DFT results

With HSE, we obtain for monoclinic C8H4O6U in C2/c a calculated lowest direct bandgap of 3.45 eV, a calculated band gap in the presence of spin-orbit coupling of 3.33 eV and a calculated min. direct gap (incl. SOC) of 3.33 eV.

Calculations on Rb3BaPu2O9 in Cm with HSE yield a calculated lowest direct bandgap of 2.48 eV.

With r²SCAN, we obtain for monoclinic Cs2 K2 O4 Os1 in C2/m a calculated lowest direct bandgap of 0.82 eV and a calculated band gap in the presence of spin-orbit coupling of 0.76 eV.

Calculations on tetragonal Ba1 La2 O5 Pd1 in P4/mbm with HSE yield a calculated lowest direct bandgap of 4.30 eV and a calculated band gap in the presence of spin-orbit coupling of 4.24 eV.

With HSE, we obtain for orthorhombic yttrium chromate(VI) in Fddd a calculated lowest direct bandgap of 3.35 eV and a calculated band gap in the presence of spin-orbit coupling of 3.35 eV.

With HSE, we obtain for tetragonal Ag1 Gd1 Te2 in P-421m a calculated lowest direct bandgap of 1.50 eV and a calculated band gap in the presence of spin-orbit coupling of 1.47 eV.

With HSE, we obtain for orthorhombic Ni1 O6 Pa2 in Pnnm a calculated lowest direct bandgap of 4.56 eV and a calculated band gap in the presence of spin-orbit coupling of 4.24 eV.

Calculations on Cs2RhBr6 in Fm-3m with HSE yield a calculated lowest direct bandgap of 0.88 eV.

With r²SCAN, we obtain for orthorhombic Ac2 B3 Na3 O9 in Amm2 a calculated lowest direct bandgap of 4.12 eV and a calculated band gap in the presence of spin-orbit coupling of 4.11 eV.

With HSE, we obtain for K3Na(SeO3)2 in P-3m1 a calculated lowest direct bandgap of 5.76 eV and a calculated band gap in the presence of spin-orbit coupling of 5.55 eV.

With r²SCAN+rVV10, we obtain for orthorhombic Cd1 Cl5 K2 Li1 in Cmc21 a calculated lowest direct bandgap of 4.32 eV.

With HSE, we obtain for monoclinic Ba2 O7 P1 V1 in Cm a calculated lowest direct bandgap of 4.97 eV and a calculated band gap in the presence of spin-orbit coupling of 4.93 eV.